First-principles data

With rev-vdW-DF2, we obtain for an atomically thin sheet of rhombohedral ZnSnS2 [#160] (thickness of 2 layers) a computed smallest direct gap of 1.620 eV.